At the harmonic transition-state theory on rev-vdW-DF2 level, the reaction ScCp3* → Sc(cyclo[CCHCHCHCH])Cp2* + H* on Al/Sc-terminated Al3Sc(111) precovered with 3.4 C2H5 per nm² (2.03 nm² cell) (remark: this method missed its lab check on clean surfaces' barriers; the layer rearranges into a higher form than its reference, and a lower one may exist; the surface itself rearranges; may be too fast, as any rise to the separated fragments isn't counted) shows a lg(k_fwd/s⁻¹) at 200 °C of 4.4, a lg(k_fwd/s⁻¹) at 300 °C of 5.9 and a lg(k_fwd/s⁻¹) at 400 °C of 7.0.